Simulation summary

## Sr4In6O13 (Iba2)
HSE06 results
atomic volume: 15 Å^3/atom

## TiV2Si6 (C222)
r2SCAN results
atomic volume: 13 Å^3/atom

## Hf4NiN2 (Cmcm)
r2SCAN results
atomic volume: 14 Å^3/atom

## HfIr (P2_1/m)
r2SCAN results
atomic volume: 18 Å^3/atom

## NaLuO2 (R-3m)
r2SCAN results
atomic volume: 13 Å^3/atom

## Bi3SbS6 (P21/m)
r2SCAN results
atomic volume: 27 Å^3/atom

## SnGe2As3 (C2/m)
r²SCAN+rVV10 results
atomic volume: 25 Å^3/atom

## CaTi2O5 (Pmmn)
r²SCANh results
atomic volume: 13 Å^3/atom